First-principles data

monoclinic HfSnPt2Se8 (space group P2/m) (-2.4% uniaxial strain along [100]) was studied in r²SCAN+D3(BJ), where its theoretical band gap equals 0.53 eV.
rhombohedral CsZn2BO3Cl2 (space group R32) (-1.5% biaxial strain in the (0001) plane) was studied in GW (G₀W₀@HSE06), where its theoretical band gap equals 6.77 eV.